- monoclinic PbBi₂Te₂Se₂ (P2/m, monoclinic), uniaxial strain ∥ [100]: +3%: vdW-DF3-opt2 theoretical E_gap 0.33 eV
- tetragonal Ti₈MoWCo₆ (I4/mmm, tetragonal), with the lattice vectors of Ti₈MoWRh₆: r²SCAN theoretical E_gap 0.00 eV
- orthorhombic La₂OsFeSi₄ (Amm2, orthorhombic): r²SCAN theoretical E_gap 0.00 eV
- trigonal Sn₂SiSSe₅ (P3m1, trigonal): HISS theoretical E_gap 1.08 eV
- monoclinic MgCdHg₄P₄ (C2/m, monoclinic): HSE theoretical E_gap 0.00 eV
- rhombohedral LaH₂I (R3̄m, rhombohedral): HSE06+D3(BJ) theoretical E_gap 3.04 eV
- monoclinic C₃HBrTe₃ (P2₁/c, monoclinic), pressurized to 4 GPa: DFT-LDA theoretical E_gap 0.65 eV
- CdSiN2 (I-42d), +2.4% biaxial strain in the (001) plane: DD-r2SCANH theoretical E_gap 3.32 eV
- rhombohedral stannous selenide (R3̄m, rhombohedral): r2SCAN+rVV10 theoretical E_gap 0.15 eV [experimental value: SnSe (Pnma): band gap = 0.9 eV (approximate)]
- ScInAl2N4 (Cmmm): r²SCAN theoretical E_gap 2.56 eV
- YLuLa2O6 (P-3m1): SCAN theoretical E_gap 2.33 eV
- hexagonal Bi₂Si₃O₉ (P6₃/m, hexagonal), uniaxial strain ∥ [11̄00]: +1.2%: HSE theoretical E_gap 5.06 eV
- rhombohedral Sr₃Rh₇Cu₂ (R3̄m, rhombohedral), pressurized to 5 GPa: HSE theoretical E_gap 0.00 eV
- tetragonal CoPt₂Pd₂ (I4/mmm, tetragonal), pressurized to 5 GPa: PBEsol+DMFT theoretical E_gap 0.00 eV
- tetragonal carbon bisulfide (P4₂/mnm, tetragonal): HSE06+D3 theoretical E_gap 4.07 eV
- monoclinic InSH (Pm, monoclinic), uniaxial strain ∥ [001]: +2%, transverse dimensions constant: HSE06+D3 theoretical E_gap 2.42 eV
- wurtzite magnesium telluride, uniaxial strain ∥ [112̄0]: -3%: r²SCAN theoretical E_gap 3.05 eV [experimental value: unstrained MgTe (β, wurtzite, P63mc): band gap = 3.49 eV (direct)]
- BiSb3S2Se2Te2 (Pm), -2.4% uniaxial strain along [100]: Hartree-Fock theoretical E_gap 4.66 eV
- cubic WNi₇ (Fm3̄m, cubic), uniaxial strain ∥ [111]: +0.8%: LDA (VWN) theoretical E_gap 0.00 eV
- rhombohedral SrCu₆F₈ (R3̄, rhombohedral), +0.75% biaxial strain parallel to (0001): GW (G0W0 from PBEsol) theoretical E_gap 1.37 eV
- tetragonal Mg₃TiRh₄ (P4/mmm, tetragonal), uniaxial strain ∥ [001]: +3.6%: r2SCAN-L theoretical E_gap 0.00 eV
- PdGa2F8 (C2/m): HSE theoretical E_gap 2.79 eV
- BiAs7S12 (Pm), -1.6% biaxial strain in the (010) plane: HSE06+D3(BJ) theoretical E_gap 1.53 eV
- zinc blende magnesium selenide, +1.5% biaxial strain parallel to (001): DSH theoretical E_gap 4.40 eV [experimental value: unstrained MgSe (zinc blende, F-43m): band gap = 4.05 eV (300 K)]
- tetragonal Cd₂SeTe (P4̄m2, tetragonal), uniaxial strain ∥ [100]: +3%, transverse dimensions constant: HSE theoretical E_gap 0.91 eV
- monoclinic Ta₂Se₃ (P2₁/m, monoclinic), uniaxial strain ∥ [100]: +1.5%: HSE theoretical E_gap 0.00 eV
- triclinic W₂Ru₄IrPt (P1, triclinic): HISS theoretical E_gap 0.00 eV
- orthorhombic Ta₅Ga₆ (Cmmm, orthorhombic), pressurized to 5 GPa: WC theoretical E_gap 0.00 eV
- Zn5Cu (P4/mmm), on the lattice of Ag5Cu: r²SCAN theoretical E_gap 0.00 eV
- orthorhombic Pb₂Al₂O₅ (Immm, orthorhombic): DFT-LDA theoretical E_gap 1.99 eV
- triclinic Sr₁₀N₄SeS₃ (P1, triclinic): GW (G0W0 from r2SCAN) theoretical E_gap 1.37 eV
- trigonal PbSi₂ (P3m1, trigonal), with the lattice vectors of SnSi₂: GGA-PBEsol theoretical E_gap 0.00 eV